Computed values

When a (11-20)-oriented ordered CdS0.5Te0.5 surface [R3m] (8.7-Å-thick slab) is calculated with Stillinger-Weber (force field), the surface energy is 0.66 J/m2.